Formula & Symmetry & Theory & Mass that the first step gives off as O2 [%] \\
\hline
Cs3MnO4 & P2_1/m & a search for the first decomposition (r2SCAN+U), in part estimated by learned potentials & 3.1 \\
Cs2K3TlO4 & P21/m & r2SCAN meta-GGA & 1.2 \\
BaNd2FeO5 & I4/mcm & r2SCAN+U & 2.8 \\
TlRa2PaO6 & R-3 & r2SCAN meta-GGA & 2.4 \\